DFT results

Q: What does HSE06 hybrid DFT give for IrNi₇Ge₄ in P3̄m1, No. 164?
A: The density of states within about 0.4 eV of the Fermi level is 0.371 states/eV per atom.

Q: What does DFT-LDA give for BiInSb₂Te₆ in C2, No. 5 (C2 atomic arrangement with 54% mixed pairs) (remark: doubtful: it includes the strain energy of another functional's geometry)?
A: The energy relative to the Imm2 order with 67% unlike pairs is -1.350 meV/atom.